First-principles data

* originally bare monoclinic HfO₂(1̄11) to which HF has been added at 3.1 per nm², recoil ejection of HfF from the surface, surface-normal impulse toward the vacuum on all of HfF, linked to the slab by 5 Hf–O bonds, its Hf located 2.23 Å below the uppermost atom, 1.31 nm² cell at 0 K: r2SCAN (remark: not checked against measurements) frozen-atom removal energy (to take neutral HfF far away with every atom frozen) 20.05 eV